Crystal  Space group  Case  Theory  Remark  γ_surf [J m-2]
η-Mn3N2  I4/mmm  (112) surface  DFT-r2SCAN  -  1.54
Mn12Ti12N5(1 0 0)  F-43m, No. 216  -  DFT-PBEsol  -  3.03
Cs5AuSn4  I-4  (100) surface  DFT-r2SCAN  perhaps lowered by a distortion  0.23
FeNi6B3  P63mc  (0001) surface  DFT-PBEsol  -  2.60
W2Ir2ZnO10(1 1 2)  P42/mnm, No. 136  -  DFT-r2SCAN  -  1.37
ZrNiAs2  I-42d  (112) surface, no spin  DFT-r2SCAN  -  0.03
Ta3O  R-3c  (11-20) surface  DFT-r2SCAN  -  2.18
Be4ScC2N(0001)  R3m, No. 160  -  DFT-r2SCAN  may be polar  1.72
NbFeCaSrO6(0 0 1)  Cc, No. 9  -  DFT-r2SCAN  may be polar  1.20
Hg2AuRh3Y2(1 0 0)  Pmmm, No. 47  -  r2SCAN+rVV10  -  1.59
BaCl2(1 0 1)  P42/mnm, No. 136  -  r2SCAN+rVV10  perhaps lowered by a distortion  0.30
Ga6PdFe5(1 1 2)  Immm, No. 71  -  DFT-r2SCAN  -  1.27
SbAsS3(0 1 0)  P21/c, No. 14  -  r2SCAN+rVV10  -  0.17
Fe8Nb3Zr(10-10)  P-3m1, No. 164  -  DFT-r2SCAN  -  2.61
CuBi3O6(1 0 -1)  P2/m, No. 10  -  r2SCAN+U+rVV10  -  0.49
AuPtDy(11-21)  P-62m, No. 189  alternate slab termination  DFT-r2SCAN  -  1.22
Nb2Ta(1 0 2)  I4/mmm, No. 139  -  DFT-r2SCAN  -  2.46
NdS2(1 1 1)  P21/c, No. 14  -  r2SCAN+rVV10  -  0.80
AlFe7(1 1 -2)  C2/m, No. 12  -  DFT-r2SCAN  -  2.50
MnZnGeO4(2 0 1)  Pnma, No. 62  -  r2SCAN+U+rVV10  -  1.08
NiSr2O4(2 1 1)  Fd-3m, No. 227  -  DFT-r2SCAN  perhaps lowered by a distortion  0.50
V4Nb2O9(1 3 -6)  Cc, No. 9  -  DFT-r2SCAN  -  1.44
BaB5O4(1 0 1)  Pmn21, No. 31  -  DFT-PBEsol  may be polar  1.60
GaFe6Mn(11-20)  P-6m2, No. 187  -  DFT-r2SCAN  -  1.99